{"compound": "Bi2Sb2SeTe5", "space_group": "P2/m", "system": "sheet, 1 layer", "method": "DFT (LDA)", "CBM depth below vacuum [eV]": 4.45}
{"compound": "rutile SnO2", "space_group": "P42/mnm", "system": "(001) surface, 8.0 Å film", "experiment": "SnO2 (P42/mnm): electron affinity 4.8 eV", "method": "SCAN", "CBM depth below vacuum [eV]": 5.83}